marcasite-type NiSb$_2$(110) on a cubic PtAl(110) substrate by r2SCAN+rVV10 => work per unit area to separate the interface into two free surfaces 2.56 J m-2, shortest interfacial contact distance 2.41 Å, contact potential across the interface -0.118 eV
Pt contact to AlAs(001) by r²SCAN => specific interfacial energy -1.58 J m-2
cubic Xe(111)/tetragonal Ba$_4$Sb$_2$O(001) by r2SCAN+rVV10 with HSE06 band edges => valence band discontinuity ΔE$_v$ (positive if higher in Xe) -4.75 eV, conduction band discontinuity ΔE$_c$ (positive if higher in Xe) 1.26 eV
cubic CdTe(110) on an orthorhombic La$_3$TaO$_7$(001) substrate by r2SCAN+rVV10 => work per unit area to separate the interface into two free surfaces 0.462 J m-2, shortest interfacial contact distance 2.16 Å, dipole potential step across the interface 1.34 eV
Ru$_2$Si contact to Si(100), with As segregated at the interface by r2SCAN with HSE06 band edges (remark: this method failed a lab check: a barrier's change on adding atoms) => n-SBH 0.420 eV, p-SBH 0.699 eV
bct In(101) on a rhombohedral Bi$_2$Te$_2$S(0001) substrate by r2SCAN+rVV10 (remark: this method failed a lab check: work of separation) => work per unit area to separate the interface into two free surfaces 0.414 J m-2
tetragonal Cu$_2$CdGeSe$_4$(001)/hexagonal WSe$_2$(0001) by r2SCAN+rVV10 with HSE06 band edges => valence band discontinuity ΔE$_v$ (positive if higher in Cu$_2$CdGeSe$_4$) 0.214 eV, conduction band discontinuity ΔE$_c$ (positive if higher in Cu$_2$CdGeSe$_4$) -0.373 eV
cubic YPd$_3$(100)/cotunnite-type BaH$_2$(100) stack by r2SCAN+rVV10 with HSE06 band edges (remark: this method failed a lab check: a barrier's change between two metals on one substrate) => n-SBH 1.10 eV, p-SBH 2.79 eV